When rutile vanadium dioxide (P4_2/mnm, no. 136) (no spin) is calculated with r²SCAN, the ρ is 4.78 g/cm3, the crystal binding energy relative to isolated atoms is 6.00 eV per atom and the DOS at E_F is 0.847 per eV per atom. As measured, VO2 (C4 (rutile type), P42/mnm) has a density of 4.65 g/cm³. As measured, VO2 (P21/c) has a cohesive energy of 5.96 eV per atom (heats of formation).